{"formula": "Ge(100)-(2×1), with one SH and one H on each dimer, and every SH on the same side of the row", "case": "recoil ejection of SH from the surface, individual trajectory after a 3.325 eV surface-normal kick toward the vacuum on SH as a whole, linked to the slab by 1 S–Ge bond, its S located 0.23 Å below the uppermost atom, 1.28 nm² cell at 0 K", "xc": "r²SCAN molecular dynamics", "force on the SH group directed back towards the surface at 13.09 fs [eV/Å]": 1.93, "force on the SH group directed back towards the surface at 26.08 fs [eV/Å]": 1.74, "force on the SH group directed back towards the surface at 45.88 fs [eV/Å]": 1.33, "force on the SH group directed back towards the surface at 70.08 fs [eV/Å]": 0.60, "force on the SH group directed back towards the surface at 103.08 fs [eV/Å]": 0.30}